Simulation summary

Q: What does LAK on r2SCAN geometries give for a Zn atom (bonded to 3 O and 1 H; to 4 O without the defect; 1.76 Å from the defect) at an O vacancy holding one H (charge -1; as H on metal; the missing O was bonded to 1 In, 1 Ga and 2 Zn; nearest metals Ga at 1.9 Å, Zn at 2.1 Å, In at 2.3 Å, Ga at 2.4 Å and Zn at 2.5 Å) in amorphous InGaZnO4 quenched at 270 K/ps (remark: such values missed their lab check; a learned potential made the glass; metals trap two of the electrons, and in HSE06 such forms are almost never as stable as charge +1)?
A: The nuclear quadrupole coupling constant C_Q of ⁶⁷Zn is -16.1 MHz.

Task: estimate the HSE06 on r2SCAN geometries result for a Zn atom (bonded to 4 O; 3.19 Å from the defect) at interstitial H (charge +1; as a hydroxyl; nearest metals Zn at 2.4 Å, Zn at 2.4 Å, Zn at 2.5 Å, Ga at 2.6 Å and Ga at 2.7 Å) in amorphous Ga-Zn oxide (Ga:Zn = 1:1) (remark: such values missed their lab check; a learned potential made the glass; includes a lasting rearrangement of the glass).
Answer: nuclear quadrupole coupling constant C_Q of ⁶⁷Zn 25.6 MHz

Q: What does r²SCAN give for a Zn atom (bonded to 4 O at 1.96 to 2.06 Å) in a-In–Ga–Zn–O with cation ratio In:Ga:Zn = 1:2:1 (defect-free, quenched sample 2) (remark: such values missed their lab check; a learned potential made the glass)?
A: The nuclear quadrupole coupling constant C_Q of ⁶⁷Zn is 16.4 MHz and the electric field gradient asymmetry parameter is 0.73.

Task: estimate the LAK on r2SCAN geometries result for a Zn atom (bonded to 5 O at 1.94 to 2.25 Å) in a-In–Ga–Zn–O with cation ratio In:Ga:Zn = 1:3:6 (defect-free, quenched sample 1) (remark: such values missed their lab check; a learned potential made the glass).
Answer: nuclear quadrupole coupling constant C_Q of ⁶⁷Zn -20.9 MHz

Q: What does LAK on r2SCAN geometries give for a Zn atom (bonded to 4 O at 1.93 to 2.05 Å) in amorphous In-Ga-Zn oxide (In:Ga:Zn = 1:1:4) (defect-free, quenched sample 2) (remark: such values missed their lab check; a learned potential made the glass)?
A: The nuclear quadrupole coupling constant C_Q of ⁶⁷Zn is -17.7 MHz.

Q: What does HSE06 on r2SCAN geometries give for a Zn atom (bonded to 4 O; 2.84 Å from the defect) at an O vacancy (charge +2; the missing O was bonded to 1 In and 4 Zn; nearest metals Zn at 2.0 Å, Zn at 2.0 Å, In at 2.3 Å, Zn at 2.8 Å and Zn at 2.9 Å) in amorphous In-Zn mixed oxide with a molar In-to-Zn ratio of 1:3 (remark: such values missed their lab check; a learned potential made the glass)?
A: The nuclear quadrupole coupling constant C_Q of ⁶⁷Zn is 24.0 MHz.

Task: estimate the HSE06 on r2SCAN geometries result for a Zn atom (bonded to 5 O; to 4 O without the defect; 3.78 Å from the defect) at interstitial H (charge -1; as H on metal; nearest metals Ga at 1.6 Å, Zn at 2.1 Å, In at 3.1 Å, Zn at 3.2 Å and In at 3.3 Å) in a-In–Ga–Zn–O with cation ratio In:Ga:Zn = 3:1:2 (remark: such values missed their lab check; a learned potential made the glass; usually not the lowest form at this charge; includes a lasting rearrangement of the glass).
Answer: nuclear quadrupole coupling constant C_Q of ⁶⁷Zn 23.8 MHz

Q: What does LAK on r2SCAN geometries give for a Zn atom (bonded to 3 O; to 4 O without the defect; 2.94 Å from the defect) at interstitial H (charge -1; as a hydroxyl; nearest metals Ga at 2.4 Å, In at 2.7 Å, In at 2.9 Å, Zn at 2.9 Å and In at 3.1 Å) in a-In–Ga–Zn–O with cation ratio In:Ga:Zn = 2:1:1 (remark: such values missed their lab check; a learned potential made the glass; the structure isn't a minimum in HSE06; it may ionize in a larger cell; metals trap two of the electrons, and in HSE06 such forms are almost never as stable as charge +1; includes a lasting rearrangement of the glass; the sign means little, as η is near 1)?
A: The nuclear quadrupole coupling constant C_Q of ⁶⁷Zn is 14.4 MHz.

Task: estimate the HSE06 on r2SCAN geometries result for a Zn atom (bonded to 4 O; 3.41 Å from the defect) at interstitial H (charge -1; as a hydroxyl; nearest metals Zn at 2.4 Å, Zn at 2.4 Å, Zn at 2.6 Å, Zn at 2.6 Å and Zn at 3.3 Å) in amorphous Ga-Zn mixed oxide with a molar Ga-to-Zn ratio of 1:5 (remark: such values missed their lab check; a learned potential made the glass; it may ionize in a larger cell; metals trap two of the electrons, and in HSE06 such forms are almost never as stable as charge +1; includes a lasting rearrangement of the glass).
Answer: nuclear quadrupole coupling constant C_Q of ⁶⁷Zn 30.3 MHz

Q: What does HSE06 on r2SCAN geometries give for a Zn atom (bonded to 5 O; to 4 O without the defect; 2.82 Å from the defect) at interstitial H (charge +1; as a hydroxyl; nearest metals Zn at 2.2 Å, Zn at 2.3 Å, In at 2.7 Å, In at 2.7 Å and In at 2.8 Å) in a-In–Ga–Zn–O with cation ratio In:Ga:Zn = 4:1:1 (remark: such values missed their lab check; a learned potential made the glass; includes a lasting rearrangement of the glass)?
A: The nuclear quadrupole coupling constant C_Q of ⁶⁷Zn is 15.4 MHz.

Task: estimate the LAK on r2SCAN geometries result for a Zn atom (neighbours O at 1.94, 1.94 and 1.95 Å; H at 1.64 Å; nearest metal Zn at 2.97 Å; 1.64 Å from the defect) at interstitial H (charge -1; as H on metal; nearest metals Zn at 1.6 Å, Zn at 1.7 Å, Zn at 2.4 Å, Zn at 2.6 Å and Zn at 3.1 Å) in amorphous In-Zn mixed oxide with a molar In-to-Zn ratio of 1:5 (remark: such values missed their lab check; a learned potential made the glass; usually not the lowest form at this charge).
Answer: nuclear quadrupole coupling constant C_Q of ⁶⁷Zn -8.1 MHz and electric field gradient asymmetry parameter 0.36

Q: What does HSE06 on r2SCAN geometries give for a Zn atom (bonded to 5 O; 3.27 Å from the defect) at an O vacancy holding one H (charge -1; as H on metal; the missing O was bonded to 2 Ga and 1 Zn; nearest metals In at 1.8 Å, Zn at 2.1 Å, Ga at 2.7 Å, In at 3.0 Å and Ga at 3.1 Å) in a-In–Ga–Zn–O with cation ratio In:Ga:Zn = 1:1:2 (remark: such values missed their lab check; a learned potential made the glass; it may ionize in a larger cell; metals trap two of the electrons, and in HSE06 such forms are almost never as stable as charge +1)?
A: The nuclear quadrupole coupling constant C_Q of ⁶⁷Zn is -23.6 MHz.

Task: estimate the HSE06 on r2SCAN geometries result for a Zn atom (bonded to 5 O; to 4 O without the defect; 2.52 Å from the defect) at interstitial H (charge +1; as a hydroxyl; nearest metals Ga at 2.4 Å, Zn at 2.5 Å, Zn at 2.5 Å, Zn at 2.6 Å and Zn at 2.8 Å) in amorphous Ga-Zn mixed oxide with a molar Ga-to-Zn ratio of 1:2 (remark: such values missed their lab check; a learned potential made the glass; includes a lasting rearrangement of the glass).
Answer: nuclear quadrupole coupling constant C_Q of ⁶⁷Zn -17.3 MHz

Q: What does LAK on r2SCAN geometries give for a Zn atom (bonded to 4 O; 3.25 Å from the defect) at an O vacancy (charge +2; the missing O was bonded to 4 In; nearest metals In at 2.3 Å, In at 2.5 Å, In at 2.6 Å, In at 2.7 Å and Zn at 3.2 Å) in amorphous In-Zn oxide (In:Zn = 5:1) (remark: such values missed their lab check; a learned potential made the glass; the sign means little, as η is near 1)?
A: The nuclear quadrupole coupling constant C_Q of ⁶⁷Zn is 18.1 MHz.

Task: estimate the r2SCAN with semicore states result for a Zn atom (bonded to 4 O at 1.91 to 2.03 Å) (the higher in coupling of 2 such) in a-In–Ga–Zn–O with cation ratio In:Ga:Zn = 3:1:1 (defect-free, quenched sample 1) (remark: such values missed their lab check; a learned potential made the glass; the sign means little, as η is near 1).
Answer: nuclear quadrupole coupling constant C_Q of ⁶⁷Zn 15.0 MHz

Q: What does LAK on r2SCAN geometries give for a Zn atom (bonded to 4 O at 1.92 to 2.12 Å) in a-In–Ga–Zn–O with cation ratio In:Ga:Zn = 2:2:1 (defect-free, quenched sample 3) (remark: such values missed their lab check; a learned potential made the glass; the sign means little, as η is near 1)?
A: The nuclear quadrupole coupling constant C_Q of ⁶⁷Zn is 24.0 MHz.

Q: What does LAK on r2SCAN geometries give for a Zn atom (bonded to 4 O; 3.61 Å from the defect) at an O vacancy holding one H (charge +1; as H on metal; the missing O was bonded to 4 In; nearest metals In at 1.9 Å, In at 2.3 Å, In at 2.3 Å, In at 2.4 Å and In at 3.8 Å) in amorphous In-Ga-Zn oxide (In:Ga:Zn = 5:1:6) (remark: such values missed their lab check; a learned potential made the glass)?
A: The nuclear quadrupole coupling constant C_Q of ⁶⁷Zn is -21.2 MHz.

Task: estimate the HSE06 on r2SCAN geometries result for a Zn atom (bonded to 5 O; 3.35 Å from the defect) at interstitial H (charge -1; as H on metal; nearest metals In at 1.8 Å, In at 2.1 Å, Zn at 2.3 Å, In at 3.2 Å and In at 3.3 Å) in a-In–Ga–Zn–O with cation ratio In:Ga:Zn = 5:1:3 (remark: such values missed their lab check; a learned potential made the glass; usually not the lowest form at this charge; includes a lasting rearrangement of the glass).
Answer: nuclear quadrupole coupling constant C_Q of ⁶⁷Zn 10.2 MHz

Task: estimate the r²SCAN result for a Zn atom (neighbours O at 1.98, 2.00 and 2.12 Å; H at 1.60 Å; nearest metal Ga at 2.85 Å; 1.6 Å from the defect) at an O vacancy holding one H (charge +1; as H on metal; the missing O was bonded to 2 In, 1 Ga and 1 Zn; nearest metals Zn at 1.9 Å, In at 2.2 Å, Ga at 2.4 Å, In at 2.6 Å and Zn at 3.1 Å) in a-In–Ga–Zn–O with cation ratio In:Ga:Zn = 2:1:2 (remark: such values missed their lab check; a learned potential made the glass).
Answer: nuclear quadrupole coupling constant C_Q of ⁶⁷Zn 27.7 MHz and electric field gradient asymmetry parameter 0.62

Task: estimate the LAK on r2SCAN geometries result for a Zn atom (bonded to 4 O at 1.98 to 2.00 Å) in amorphous In-Zn mixed oxide with a molar In-to-Zn ratio of 1:1 (defect-free, quenched sample 4) (remark: such values missed their lab check; a learned potential made the glass).
Answer: nuclear quadrupole coupling constant C_Q of ⁶⁷Zn -10.7 MHz

Q: What does LAK on r2SCAN geometries give for a Zn atom (bonded to 4 O; 2.66 Å from the defect) at an O vacancy holding one H (charge -1; as H on metal; the missing O was bonded to 2 In and 1 Ga; nearest metals Ga at 1.7 Å, In at 2.1 Å, Zn at 2.7 Å, In at 3.4 Å and Zn at 3.5 Å) in a-In–Ga–Zn–O with cation ratio In:Ga:Zn = 4:2:3 (remark: such values missed their lab check; a learned potential made the glass; it may ionize in a larger cell; metals trap two of the electrons, and in HSE06 such forms are almost never as stable as charge +1; includes a lasting rearrangement of the glass)?
A: The nuclear quadrupole coupling constant C_Q of ⁶⁷Zn is 24.0 MHz.

Task: estimate the HSE06 on r2SCAN geometries result for a Zn atom (bonded to 4 O; 3.35 Å from the defect) at an O vacancy (charge +2; the missing O was bonded to 2 In and 2 Zn; nearest metals In at 2.2 Å, Zn at 2.3 Å, Zn at 2.4 Å, In at 2.6 Å and Zn at 3.4 Å) in amorphous In-Zn mixed oxide with a molar In-to-Zn ratio of 1:2 (remark: such values missed their lab check; a learned potential made the glass; includes a lasting rearrangement of the glass).
Answer: nuclear quadrupole coupling constant C_Q of ⁶⁷Zn 23.9 MHz

Q: What does r²SCAN give for a Zn atom (bonded to 4 O at 1.89 to 2.06 Å) in a-In–Ga–Zn–O with cation ratio In:Ga:Zn = 2:1:3 (defect-free, quenched sample 1) (remark: such values missed their lab check; a learned potential made the glass)?
A: The nuclear quadrupole coupling constant C_Q of ⁶⁷Zn is 32.3 MHz and the electric field gradient asymmetry parameter is 0.50.